First-principles data

When gaseous Ga(NEt2)2⁺ (cation of: bis(diethylamido)gallium) is calculated with ωB97M-V//ωB97X-D3(BJ), the spin multiplicity of the ground state is 1.

We ran PBE0-D3(BJ) on gaseous FeCp(SiH3)(CO)2 and found that its shortest Fe-C bond length (center to ligand) is 1.738 Å, its maximum Fe-C distance between the central atom and its ligands is 2.087 Å, its distance from the central Fe to the ligand Si atom is 2.282 Å, its intrinsic atomic orbital partial charge on the central iron is 0.57 e and its q_Bader(Fe), central atom is 0.45 e.

We ran DFT (r2SCAN) on an O atom (bonded to 2 Ga and 2 Zn; to 2 Ga and 1 Zn without the defect; 3.51 Å from the defect) at an O vacancy (charge +2; the missing O was bonded to 1 In and 2 Ga; nearest metals In at 2.2 Å, Ga at 3.0 Å, Ga at 3.0 Å, Zn at 3.1 Å and Ga at 3.4 Å) in amorphous indium gallium zinc oxide with an atomic ratio of In:Ga:Zn = 1:1:2 (remark: not checked against measurements; a learned potential made the glass; without the cell's charged background, about 0.2 eV higher per unit of positive charge; with the core hole its sign may differ) and found that its O 1s XPS binding energy shift (initial-state approximation) referenced to the mean of all O sites in the defect-free film is 0.07 eV and its defect-induced initial-state shift in the O 1s binding energy of the same atom is 0.10 eV.

We ran ωB97M-V//ωB97X-D3(BJ) on the gas-phase dissociative ionization e⁻ + SnCl3(StBu) → SnCl2(StBu) + Cl⁺ + 2 e⁻ (remark: not checked against measurements) and found that its thermodynamic threshold (T = 0 K) is 16.61 eV.

When an O vacancy holding one H (charge 0; as H on metal; the missing O was bonded to 3 Ga; nearest metals Ga at 1.8 Å, Ga at 1.9 Å, Ga at 2.8 Å, Ga at 2.9 Å and Zn at 3.4 Å) in amorphous gallium zinc oxide with an atomic Ga:Zn ratio of 5:1 is calculated with HSE06 on r²SCAN geometries (remark: not checked against measurements; a learned potential made the glass; the structure isn't a minimum in HSE06; this form is never the stable one in HSE06), the standard deviation of the full EPR spectrum due to In, Ga and H hyperfine splittings is 79.9 mT, the standard deviation of the complete electron paramagnetic resonance line shape from hyperfine coupling to all indium, gallium and hydrogen nuclei but the single largest contributor is 14.7 mT and the PR_spin (fraction of cell, ≈170 atoms) is 0.039.

When extra O atom at an interstitial site near the amorphous Al₂O₃/amorphous InGaZn₄O₇ interface (0.3 Å into the amorphous Al2O3 from interface 2, bonded to 1 Al + 1 O at charge 0, bonded to 2 Al + 1 Ga at charge -2) is calculated with DFT (r2SCAN) (remark: one site in one model; a metastable level in HSE06; not converged with the cell's size; the same calculation in HSE06 missed its lab check), the (0/-1) charge transition level above the VBM of amorphous InGaZn₄O₇ is 0.74 eV and the (-1/-2) charge transition level above the VBM of amorphous InGaZn₄O₇ is 0.63 eV.

We ran transition-state theory on HSE06-D3(BJ)//r²SCAN+rVV10 on the reaction Si-H* + PH2(tBu) → Si-PH(tBu)* + H2 (PH2(tBu) = (tert-butyl)phosphine) on Si(110) slab with one H adsorbed on each Si atom of the top layer (cell footprint 1.25 nm², gas pressure set to 10 Pa) (remark: r2SCAN+rVV10 missed its lab check on sticking probabilities; with estimated vibrations) and found that its Arrhenius activation energy of the reaction from the adsorbed state at 250 °C is 1.83 eV, its log10(k/s⁻¹) from the adsorbed state at 250 °C is -5.6, its log10 of the backward rate constant (s⁻¹) at 250 °C is -5.2 and its log10 of the reaction probability at 250 °C is -18.8.

When Rh(MeCp) adsorbed on Rh(211) is calculated with optB88-vdW//rev-vdW-DF2 (remark: the same calculation in rev-vdW-DF2 missed its lab check), the formation energy referenced to solid Rh and gas-phase CH₄ and H₂ is 4.22 eV.